Nb2AuC in R-3m
functional: r2SCAN
density: 10.92 g/cm³
cohesive energy: 6.43 eV/atom
states at Fermi level: 0.481 per eV per atom